Calculated properties

We ran DFT-PBE on a sheet of 1T-TiSe2 [P-3m1] (1 layer) and found that its E_vac − EF is 5.36 eV.